DFT results

| Compound | Symmetry | Functional | Computed bandgap energy [eV] |
|---|---|---|---|
| Ca3PdAl3Ge2 | P-62m, #189 | DFT-HSE06 | 0.0 |